According to PBEsol on HSE06 geometries, Co$_{\mathrm{Ge}}$ in Ge (at the measured lattice, charge 0, spin 1/2, about C3v symmetry, nucleus: Ge with 1 Co at 2.38 Å and 3 Ge at 2.44 to 2.47 Å, 2.38 Å from the atom with the most spin, mean of 3 alike) (remark: another electronic state than HSE06's; may be spin-contaminated; the isotropic part lacks core polarization) has an a$_{iso}$(⁷³Ge) of 0.35 MHz and a ⁷³Ge dipolar hyperfine constant T (A∥ = a$_{iso}$ + 2T) of 0.98 MHz. At the DD-PBE0 on HSE06 geometries level, Rh$_{\mathrm{Ge}}$ in argutite (GeO$_2$) (charge +1, spin 1, about D2h symmetry, nucleus: Ge with 6 O at 1.87 to 1.95 Å, 3.47 Å from the atom with the most spin, mean of 4 alike) (remark: the isotropic part lacks core polarization) shows an a$_{iso}$(⁷³Ge) of 0.95 MHz and a ⁷³Ge dipolar hyperfine constant T (A∥ = a$_{iso}$ + 2T) of -0.03 MHz.